When a (10-11)-oriented PtRh surface (R-3m) (film 4.7 angstroms in thickness) is calculated with DFT-PBEsol, the γ_surf is 2.33 J m⁻². When a (100)-oriented Mo₂O₆W surface (P4₂/mnm) (film 7.4 angstroms in thickness) is calculated with PET-MAD-S 1.6 (machine-learned potential), the γ_surf is 1.38 J m⁻². When a (10-10)-oriented IrLuSn surface (P-62m) (film 12.9 angstroms in thickness) is calculated with HSE12 (remark: doubtful: it includes the strain energy of another functional's geometry), the γ_surf is 1.58 J m⁻². When the (101) surface of Fe3Pt2Pd (P4/mmm) (10.4 Å film) is calculated with rev-vdW-DF2 (remark: doubtful: it includes the strain energy of another functional's geometry), the γ_surf is 2.37 J m⁻².